Simulation summary

crystal & space group & case & functional & remark & E_form [eV atom⁻¹] & experimental value \\
\hline
Al₂LuO₆Y & Imm2 & - & DFT (PBE) & - & -3.24 & - \\
BaO₆SrZr₂ & Amm2 & - & DFT (r2SCAN) & - & -3.57 & - \\
Al₂O₆PbZr & R32 & - & DFT (PBE) & doubtful: it includes the strain energy of another functional's geometry & -2.48 & - \\
HfMoS₄ & P6̄m2 & - & r2SCAN+D3(BJ) & - & -1.27 & - \\
ZrRuCo5Ge6 & Cmm2 & - & PET-OMat-S (machine-learned potential) & - & -0.32 & - \\
CN₂Zr₃ & C2/m & - & DFT (PBEsol) & - & -1.64 & - \\
sphalerite (SZn) & - & - & DFT (PBE) & - & -0.80 & formation enthalpy -202.9 kJ/mol (sphalerite, 298 K) \\
BiHfLiO₆Zr & I4̄ & - & DFT (r2SCAN) & doubtful: it includes the strain energy of another functional's geometry & -2.82 & - \\
Ge₆SSe₂Te₃ & C2/m & - & DFT-LDA & - & -0.14 & - \\
GeSSe & Pc & - & DFT (r2SCAN) & doubtful: it includes the strain energy of another functional's geometry & -0.33 & - \\
GeNb₃Ru₃Si₂Sn & Pm & - & PET-OMat-S (machine-learned potential) & - & -0.26 & - \\
Mg3ZnO4 & Pmm2 & - & DFT (PBEsol) & - & -2.43 & - \\
Bi5SbSe4Te5 & P3m1 & - & r2SCAN+D3(BJ) & - & -0.30 & - \\
Sb₂SeTe₂ & C2/m & - & DFT (r2SCAN) & doubtful: it includes the strain energy of another functional's geometry & -0.10 & - \\
HfO₉Sr₃Ti₂ & P4/mmm & - & DFT (PBEsol) & - & -3.33 & - \\
BInSb₂ & R3m & - & DFT (PBE) & - & 0.43 & - \\
Li3BiSe3 & R3c & - & LAK & - & -0.99 & - \\
CGe₃Si₂Ta₂ & Cmm2 & - & PET-MAD-S 1.6 (machine-learned potential) & - & 0.27 & - \\
alpha-quartz GeO₂ & P3₂21 & - & SevenNet-l3i5 (machine-learned potential) & - & -1.61 & formation enthalpy -551 kJ/mol (hexagonal, 298 K) \\
MoSTe & R3m & - & r2SCAN+D3(BJ) & - & -0.63 & - \\
HfO₈Si₂Sn & I4̄m2 & - & SevenNet-l3i5 (machine-learned potential) & - & -2.62 & - \\
Ni₃RuSn₄ & R3 & - & RPBE & - & 0.00 & - \\
As₂BIn & R3m & - & DFT (r2SCAN) & - & 0.16 & - \\
GeHfSi₃W₃ & Pm & - & DFT (PBE) & - & -0.11 & - \\
AlIn & P4/mmm & - & DFT (PBEsol) & - & 0.15 & - \\
Ga5AlN6 & P3m1 & - & DFT-LDA & doubtful: it includes the strain energy of another functional's geometry & -0.87 & - \\
Ag₃CoNa₃O₄ & P6₃mc & - & PBE+U & - & -0.87 & - \\
CrLuO₃ & R3̄c & - & DFT (r2SCAN) & doubtful: it includes the strain energy of another functional's geometry & -3.19 & - \\
NiSb & P63/mmc & started as wurtzite & DFT (PBEsol) & - & 0.05 & NiSb (NiAs type, P63/mmc): formation enthalpy -66.2 kJ/mol (298 K) \\
half-Heusler BiPdYb & - & - & SevenNet-l3i5 (machine-learned potential) & - & -0.80 & - \\
O₂SnZn & P4mm & - & PBE+D3(BJ) & - & -1.17 & - \\
SnGeSi2O8 & C2 & - & DFT-LDA & doubtful: it includes the strain energy of another functional's geometry & -2.35 & - \\